Computed values

1. the 180° domain wall on (100) in polar orthorhombic (Pca21) Hf0.5Zr0.5O2, with the tetragonal pattern reversed and the polar layers in register, cations ordered in planes that alternate along c, at -2% biaxial strain across the polar axis: PBEsol (remark: not checked against measurements) polarization change across the domain wall, with oxygen crossing the cation plane 131.6 μC cm⁻²
2. 180° DW on (010) in o-ZrO2 (Pca21), with the tetragonal pattern reversed and the polar layers in register, which is locally Pbca, at -3% biaxial strain across the polar axis: PBEsol (remark: not checked against measurements) polarization change across the domain wall, with oxygen crossing the cation plane 127.7 μC cm⁻²